Simulation summary

At the HSE level, a Cd dopant on a Si site (Cd_Si) in sinoite (disilicon dinitride oxide) (substituted fraction x = 1/16) shows an a of 9.038 Å, a b-axis length of 5.509 Å, a unit-cell parameter c of 4.908 Å, a mean dopant-site bond length (CN = 4) of 2.120 Å and a change in average atomic volume of 2.755 %.
At the r²SCAN level, MoRuCoSi₃ [R3m] shows an a of 3.889 Å and a unit-cell parameter c of 39.78 Å.
According to GGA-PBEsol, NpIrSn [P6̄2m] has an a of 7.293 Å and a unit-cell parameter c of 3.982 Å.
At the r²SCAN level, a Co dopant on a Pd site (Co_Pd) (site 2 of 4) in Pd₉AgBi₂ [P4/mmm] (substituted fraction x = 1/18) shows an a of 4.043 Å, a unit-cell parameter c of 12.16 Å, a mean dopant-site bond length (CN = 12) of 2.874 Å and a change in average atomic volume of -0.310 %.